Task: estimate the PBEsol+D3(BJ) result for Br4Cl5Cs3P2 (#1) (remark: doubtful: it includes the strain energy of another functional's geometry).
Answer: alloy formation enthalpy from the P-3m1 parent compounds Cs3P2Cl9 and Cs3P2Br9 7.394 meV per atom

Q: What does PBEsol+D3(BJ) give for BrCl8Cs3P2 (#12) (remark: doubtful: it includes the strain energy of another functional's geometry)?
A: The alloy formation enthalpy from the P-3m1 parent compounds Cs3P2Cl9 and Cs3P2Br9 is 2.602 meV per atom.